Compound  System  Theory  Remark  Result
amorphous Si3N4 with 4.3 NH2 and 4.3 NH per nm²  etch step (*N)2SiF2 + HCl(g) → (*N)SiClF2 + *NH (HCl breaking the Si-N back bond; once the site has reacted with 1 HF), at the Si that starts bonded to F at 1.59, F at 1.60, N at 1.71 and N at 1.73 Å, whose 1.71 Å bond breaks, 1.16 nm² cell  HSE06-D3(BJ)//r²SCAN+rVV10  r2SCAN+rVV10 missed its lab check on barriers; a higher saddle may lie on the way; a proton is already shared or passed in the adsorbed state; its edge-sharing tetrahedra may be unusually reactive; one patch of a glass that a learned potential made; one site of one small amorphous model; the saddle covers only a later part of the step; the saddle may be that of another motion; the surface is metastable, as it has a lower form  energy barrier from the adsorbed reactants to the transition state 1.55 eV
Ge(100)-(2×1), with one H on each dimer atom  reaction Ge-H* + Si2Cl6 → Ge-Cl* + SiH(SiCl3)Cl2 (ligand's swap with surface hydrogen; SiCl3 = trichlorosilyl), 1.28 nm² cell  HSE06-D3(BJ)//r²SCAN+rVV10 with a ωB97M-V cluster correction  not checked against measurements  activation barrier from the adsorbed state 1.49 eV; transition state energy with respect to the isolated reactants 0.77 eV; reverse barrier height with respect to the products in their adsorbed state 1.34 eV; maximum uphill energy along the full pathway through desorption, from any state to any later one 1.49 eV
(101) face of α-cristobalite (SiO2) bearing 4.9 single silanols (≡Si–OH) per square nanometre  reaction O-Sn(NMe2)3* + H2S → O-Sn(NMe2)2(SH)* + HNMe2 (co-reactant's ligand exchange; following O-H* + Sn(NMe2)4 → O-Sn(NMe2)3* + HNMe2; the grafted Sn is bonded to one O of the surface), 1.63 nm² cell  HSE06-D3(BJ)//r²SCAN+rVV10 with a CCSD(T) cluster correction  r2SCAN+rVV10 missed its lab check on barriers  forward barrier, largest rise from a minimum to a saddle point 0.28 eV; E_TS relative to the separated reactants -0.28 eV; back-reaction barrier from the surface-bound products 0.34 eV; maximum rise in energy from any state to a later one on the full reaction and desorption profile 0.28 eV
otherwise passivated Si(110):H surface  reaction SnH3* + H* → SnH2* + H2(g) (elimination from an adsorbed fragment; the group's H leaves with the other site's H) at two bonded surface atoms (Ge-SnH3 and Ge-H), 1.25 nm² cell  HSE06-D3(BJ)//r²SCAN+rVV10 with a CCSD(T) cluster correction  not checked against measurements  activation energy E_a 1.83 eV
fluorinated α-Al2O3 (0001) surface with an F coverage of 15.3 nm⁻²  ligand transfer F* + Si(CH3)3(OCH3) → OCH3* + SiF(CH3)3, which hands OCH3 to a top Al atom (originally bonded to 3 O and 3 F), 1.37 nm² cell  RPBE//r²SCAN+rVV10  r2SCAN+rVV10 missed its lab check on barriers; a surface atom is also pulled from its site  intrinsic activation energy (relative to the adsorbed reactant) 2.02 eV; TS energy relative to separated reactants 2.27 eV; energy barrier of the back reaction from the adsorbed products 0.83 eV
2×1-reconstructed Si(001) with rebonded SB steps, otherwise H-terminated  reaction SiH3CH3(g) → SiH3* + CH3* (dissociative adsorption) at the two atoms of the upper terrace's last dimer (bare Si and bare Si), 4.73 nm² cell  HSE06-D3(BJ)//r²SCAN+rVV10  r2SCAN+rVV10 missed its lab check on barriers; a bare dimer is flat rather than buckled in some state  activation barrier from the adsorbed state 1.25 eV; transition state energy with respect to the isolated reactants 0.81 eV; activation energy of the reverse reaction 3.21 eV; overall reaction barrier, maximum energy rise from any state to a subsequent state 1.25 eV
clean monoclinic WO3(001) surface  etch step Cl2(g) → Cl (on 1 O) + Cl (on 1 W) (Cl2 breaking its Cl-Cl bond), 1.08 nm² cell  rev-vdW-DF2//r²SCAN+rVV10  not checked against measurements  intrinsic activation energy (relative to the adsorbed reactant) 1.28 eV; TS energy relative to separated reactants 0.88 eV; activation energy of the reverse reaction 0.35 eV; overall activation energy, taken as the largest climb from any state to a later one 1.28 eV
H2S-covered zinc-blende ZnS(110) (one H2S per top Zn), a third of them dissociated into SH and H  etch step *Zn + *SH + HF(g) + H2O(g) → *Zn-F + H2O(g) + H2S(g) (HF turning SH into H2S, with H2O as the proton's relay), 1.22 nm² cell  ωB97M-V//r²SCAN+rVV10  not checked against measurements; a lower path may exist; the reference surface relaxed to a lower form  intrinsic activation energy (relative to the adsorbed reactant) 1.34 eV; TS energy relative to separated reactants 0.23 eV
6-fold site of α-AlF3(01-12)  ligand transfer F* + SOCl2 → Cl* + SOFCl, which hands Cl to a top Al atom (originally bonded to 6 F), 1.92 nm² cell  HSE06-D3(BJ)//r²SCAN+rVV10  r2SCAN+rVV10 missed its lab check on barriers; a lower path may exist; the saddle may be that of another motion  intrinsic activation energy (relative to the adsorbed reactant) 1.21 eV; TS energy relative to separated reactants -0.27 eV; energy barrier of the back reaction from the adsorbed products 0.38 eV; effective activation energy E_a,eff (largest uphill climb from any state to a later one, desorption included) 1.70 eV